First-principles data

hydroxylated alpha-phase Al2O3 (0001) with 15.3 × 10¹⁴ bridging OH groups per cm², surface O atom (bonded to 2 Al, and to B of the adsorbate; 0.1 Å below the adsorbate-free surface's top heavy atom; one of 2 alike) beside the adsorbed product of the step O-H* + O-BCl2* → (O)2BCl* + HCl (earlier: BCl3 binds at O-H and loses Cl as HCl), coverage 0.73 per nm²
functional: r2SCAN+rVV10
remark: the product may have lower forms
O-Al bond length (min): 1.83 Å
longest O-Al bond distance: 1.96 Å
interatomic distance of the O-B bond (substrate to adsorbate): 1.41 Å